Q: What does r2SCAN give for InGa6P3As4 (R3m) ((0001)-plane biaxial strain: +1%)?
A: The cell parameter a is 4.027 angstrom, the unit-cell parameter c is 68.13 angstrom, the density is 4.820 g cm⁻³, the mean NN distance is 2.416 angstrom, the min. P–1NN distance is 2.353 angstrom and the maximum first-shell P–neighbour separation r_max is 2.506 angstrom.

Q: What does r2SCAN give for Pb3SeTe2 (Cmmm) (under 4 GPa pressure)?
A: The cell parameter a is 5.496 angstrom, the b lattice parameter is 16.21 angstrom, the unit-cell parameter c is 3.768 angstrom, the density is 9.456 g cm⁻³, the mean NN distance is 3.220 angstrom and the min. Pb–1NN distance is 3.145 angstrom.